{"compound": "carbon (C)", "space_group": "Fd-3m", "system": "substitutional Mn, charge +1, spin 1, about C3v symmetry, nucleus: C with 4 C at 1.54 Å, 3.56 Å from the atom with the most spin, mean of 6 alike", "method": "HSE06", "isotropic ¹³C hyperfine coupling constant [MHz]": 0.28, "axial component b of the carbon-13 hyperfine tensor (A∥ = a + 2b) [MHz]": 0.51, "spin-up minus spin-down electron count in the atom's Voronoi cell [electrons]": 0.000}
{"compound": "4H-silicon carbide", "space_group": "No. 186", "system": "boron–sulfur defect pair (B_Si–S_C), 4H polytype, charge 0, spin 1/2, on the hexagonal site of C and the hexagonal site of Si, about Cs symmetry, nucleus: C with 4 Si at 1.89 Å, 3.57 Å from the atom with the most spin, mean of 2 alike", "method": "r²SCAN on HSE06 geometries", "remark": "the cell is far too small for this state; sensitive to the k-mesh; in a test radical the isotropic part was over 25% off the all-electron value", "isotropic ¹³C hyperfine coupling constant [MHz]": 31.4, "axial component b of the carbon-13 hyperfine tensor (A∥ = a + 2b) [MHz]": -0.17}